First-principles data

orthorhombic tin monosulfide in Pnma by r²SCANh => E_form -0.48 eV atom⁻¹ [experimental value: formation enthalpy -100 kJ/mol, or -0.518 eV/atom (298 K)]
Cd4As2Br3 in Pa-3 by optB88-vdW => E_form -0.52 eV atom⁻¹